First-principles data

1. Ba8Al3 (P-1): r²SCAN volume 44.6 Å³ per atom
2. Rb5Nb2S4Cl9 (Immm): r2SCAN+rVV10 volume 27.2 Å³ per atom
3. MgHfN2 (Pnma): r²SCAN volume 13.0 Å³ per atom
4. HfCrP (P-62m): r²SCAN volume 14.8 Å³ per atom